* Cu4Si (space group I4/m, No. 87): DFT-PBEsol cell volume per atom 11.6 Å³/atom
* B19 MoPt: EAM (force field) cell volume per atom 16.0 Å³/atom
* PtS3SeZr (space group P3m1, No. 156): r²SCAN+D3(BJ) cell volume per atom 21.4 Å³/atom
* MnNi5 (space group P-62m, No. 189): DFT-PBEsol cell volume per atom 10.7 Å³/atom
* AlCoLa (space group Pbcm, No. 57): DFT-r2SCAN cell volume per atom 19.8 Å³/atom
* AgSnZnMnSe4 (space group C2): DFT-HSE06 cell volume per atom 27.2 Å³/atom
* Mo4S6SeTe (space group P1, No. 1): PET-OMat-S+D3(BJ) (machine-learned potential) cell volume per atom 18.6 Å³/atom
* Cd3Se2Te3Zn2 (space group Imm2, No. 44): r²SCAN+rVV10 cell volume per atom 29.3 Å³/atom
* Pd2Sn (space group P-62m, No. 189): MACE-MPA-0 (machine-learned potential) cell volume per atom 17.4 Å³/atom
* La6AuIn2 (space group P-62m): N12 cell volume per atom 31.5 Å³/atom
* AlBa2OSr (space group P4/mmm, No. 123): DFT (LDA) cell volume per atom 28.7 Å³/atom
* AlOTi3 (space group Cmcm, No. 63): DFT-r2SCAN cell volume per atom 13.7 Å³/atom